Simulation summary

Compound & Space group & System & Theory & Remark & Result \\
\hline
monoclinic Cs₃GaSe₃ & #12 & - & r2SCANh & - & calculated VBM–CBM gap 3.17 eV \\
Mg3B4 & P63/mmc & - & DFT (r2SCAN) & - & mean atomic volume 11.3 Å³/atom \\
Li2FeO4 & Fd-3m & start: r²SCAN & spin-polarised G₀W₀@r2SCAN & - & energy separation from the CBM up to the lowest empty d state in one-shot GW on r2SCAN 0.00 eV \\
Ta6Au5C4 & R-3m & - & DFT (r2SCAN) & - & bulk modulus 214 GPa \\
orthorhombic CaNb₂O₄ & #57 & - & DFT (r2SCAN) & - & ρ 5.47 g/cm³; E_compound − E_competing phases 17 meV/atom; E_coh per atom 6.67 eV/atom \\
MgAl4B2O10 & P21/c & - & DFT (r2SCAN) & - & shear modulus 154 GPa; tensile modulus 377 GPa \\
hexagonal Zr₃Os₃BP₂ & #189 & (101̄0) slab & DFT-PBEsol & - & specific surface energy 2.42 J m-2 \\
hexagonal BaCuGa & #194 & - & DFT (r2SCAN) & the magnetic order is undecided & total magnetic moment per atom 0.00 μ_B/atom \\